{"formula": "NiPtF6", "sg": "No. 148", "case": "-0.75% equibiaxial strain in (10-10)", "xc": "B1WC", "maximum atom-resolved spin moment [Bohr magnetons]": 1.756}
{"formula": "FeGa2Te4", "sg": "No. 111", "case": "uniaxial [001] strain of -1.2%", "xc": "HSE06 hybrid DFT", "remark": "not the ground state", "maximum atom-resolved spin moment [Bohr magnetons]": 3.607, "total energy per atom referenced to zero strain [meV atom⁻¹]": 0.530, "uniaxial tensile stress (negative in compression) [GPa]": -0.435}
{"formula": "α-oxygen (O)", "case": "at a pressure of 1.5 GPa", "xc": "r2SCAN+D3(BJ)", "maximum atom-resolved spin moment [Bohr magnetons]": 0.659}
{"formula": "FeN4", "sg": "P-1", "case": "-3% biaxial strain in the (001) plane, other dimensions held", "xc": "HSE06 hybrid DFT", "maximum atom-resolved spin moment [Bohr magnetons]": 0.001}
{"formula": "CoGa2Se4", "sg": "No. 121", "xc": "HISS", "maximum atom-resolved spin moment [Bohr magnetons]": 2.642}
{"formula": "orthorhombic CuGeO3", "xc": "HISS", "remark": "not the ground state", "maximum atom-resolved spin moment [Bohr magnetons]": 0.800}
{"formula": "MnNi2O6", "sg": "No. 162", "xc": "HSE06 hybrid DFT", "maximum atom-resolved spin moment [Bohr magnetons]": 2.954}
{"formula": "MgFe2O3", "sg": "No. 12", "xc": "r2SCAN+rVV10", "remark": "not the ground state", "maximum atom-resolved spin moment [Bohr magnetons]": 3.488}
{"formula": "RbOsF6", "sg": "No. 166", "xc": "DFT-LDA", "maximum atom-resolved spin moment [Bohr magnetons]": 2.029}
{"formula": "PrGaSe2", "sg": "Pm", "xc": "GGA-PBEsol", "maximum atom-resolved spin moment [Bohr magnetons]": 2.016}
{"formula": "MnIn2S2Se2", "sg": "P1", "xc": "r2SCAN+rVV10", "maximum atom-resolved spin moment [Bohr magnetons]": 4.339}
{"formula": "AgMnInS3", "sg": "No. 1", "xc": "HSE06 hybrid DFT", "maximum atom-resolved spin moment [Bohr magnetons]": 4.437}
{"formula": "Sr2Mn2OSe2F2", "sg": "No. 139", "case": "at a pressure of 12 GPa", "xc": "HSE06 hybrid DFT", "maximum atom-resolved spin moment [Bohr magnetons]": 4.227}
{"formula": "Sr3V2O6", "sg": "No. 139", "xc": "HSE06 hybrid DFT", "maximum atom-resolved spin moment [Bohr magnetons]": 1.587}
{"formula": "GdGaO3", "sg": "No. 167", "case": "in the unit cell of GdAlO3", "xc": "PBEsol+SOC", "maximum atom-resolved spin moment [Bohr magnetons]": 6.742, "maximum absolute m_orb over all atomic sites [Bohr magnetons]": 0.015}
{"formula": "Ba2FeTaO6", "sg": "No. 225", "xc": "BLYP", "remark": "not the ground state", "maximum atom-resolved spin moment [Bohr magnetons]": 4.020}